anatase (titanium dioxide), Ni-for-Ti substitution, charge -1, spin 1/2, about D2d symmetry, nucleus: Ni with 6 O at 1.85 to 1.99 Å, part of the defect and with the most spin by DD-PBE0 on HSE06 geometries (remark: not checked against measurements) => ⁶¹Ni quadrupole coupling constant 32.4 MHz
zircon-type hafnium silicate, Ni-for-Hf substitution, charge -2, spin 1, about C2v symmetry, nucleus: Ni with 6 O at 2.07 to 2.20 Å, part of the defect and with the most spin by DD-PBE0 on HSE06 geometries (remark: not checked against measurements) => ⁶¹Ni quadrupole coupling constant -14.0 MHz
cubic diamond (carbon), Ni substitutional, charge -2, spin 1, about C3v symmetry, nucleus: Ni with 4 C at 1.77 to 1.78 Å, part of the defect and with the most spin by PBEsol on HSE06 geometries (remark: not checked against measurements) => ⁶¹Ni quadrupole coupling constant -72.7 MHz
Si (silicon), Se–Ni defect pair (Se_{Si}–Niᵢ), charge +1, spin 1/2, about Cs symmetry, nucleus: Ni with 5 Si at 2.31 to 2.41 Å and 1 Se at 2.43 Å, part of the defect, 4.6 Å from the atom with the most spin by r²SCAN on HSE06 geometries (remark: not checked against measurements; probably depends on the cell's size) => ⁶¹Ni quadrupole coupling constant -4.79 MHz
sinoite (disilicon dinitride oxide), Ni-for-Si substitution, charge +1, spin 5/2, about C1 symmetry, nucleus: Ni with 1 O at 1.75 Å and 3 N at 1.85 to 1.89 Å, part of the defect and with the most spin by r²SCAN on HSE06 geometries (remark: not checked against measurements; the sign means little, as η is near 1) => ⁶¹Ni quadrupole coupling constant -17.5 MHz